Crystal & Space group & Case & lab value & Theory & Result \\
\hline
BeAl$_{2}$Ge$_{2}$As$_{4}$ & P$\bar{4}$2$_{1}$m, no. 113 & - & - & r²SCAN+rVV10 & formation energy -0.4 eV per atom \\
Ti$_{3}$WO$_{8}$ & C2/m, no. 12 & - & - & r²SCAN+rVV10 & density 5.99 g/cm³; energy above competing phases 21 meV/atom; cohesive energy 6.86 eV/atom; states at Fermi level 0.35 per eV per atom \\
FeO3 & I222 & (110) surface & - & r²SCAN+U & ionization potential 7.4 eV \\
ZrTiO$_{4}$ & Pca2$_{1}$, no. 29 & - & ZrTiO4 (orthorhombic, Pbcn): density = 5.15 g/cm³ (theoretical density from unit cell) & DFT-r2SCAN & density 5.15 g/cm³; energy above competing phases 10 meV/atom; cohesive energy 7.15 eV/atom \\
ScRhCu$_{2}$ & P4$_{2}$/mmc, no. 131 & - & - & DFT-r2SCAN & volume 14 Å³ per atom \\
CsBaBi & P4/nmm, no. 129 & - & - & r²SCAN+rVV10 & bulk modulus 13 GPa \\
A15 Nb$_{3}$Ga(310) surface & Pm$\bar{3}$n, no. 223 & - & - & DFT-r2SCAN & work function 4.0 eV \\
Bi2Se3 & R-3c & - & - & r²SCAN+rVV10 & net magnetic moment 0.0 μB per atom \\